Computed values

Within r²SCAN, CaPdGa (space group #57) is found to have a ħω_p (intraband, unscreened) of 3.71 eV, a smallest principal value of unscreened ħω_p of 2.24 eV, a ħω of the lowest plasmon of 11.70 eV, a plasmonic FOM (−Re ε/Im ε) at 633 nm of 0.51, a solar absorptance α_s (opaque) of 38 % and a T_vis of a 10 nm film of 30 %.